Ta₂O₅ (C2/m) by LDA → lattice constant a 7.086 Å, lattice constant b 7.557 Å, lattice constant c 3.783 Å, density 7.949 g/cm³, mean distance to the nearest neighbour 1.913 Å, β of the conventional cell 114.3 ° [expt.: Ta2O5 (phase not stated): density = 8.2 g/cm³ (printed as specific gravity)]
IrCoAl₂ (P4/mmm), substitutional gallium impurity at the aluminum site (Ga_Al), Ga doping level: 6.25% by PBEsol → lattice constant a 2.923 Å, lattice constant c 5.795 Å, mean distance from the doped site to its 14 nearest neighbours 2.698 Å, change in volume per atom 0.133 %